First-principles data

[r2SCAN+rVV10] Ca4In2N [Cmmm]: calculated VBM–CBM gap = 0.00 eV
[r2SCAN] NaBaLaCl6 (sodium barium lanthanum chloride) [P3]: calculated VBM–CBM gap = 4.30 eV
[HSE06] KSbAs [C2/m]: calculated VBM–CBM gap = 0.54 eV
[r2SCAN] sodium disulfide [Pmm2]: calculated VBM–CBM gap = 1.34 eV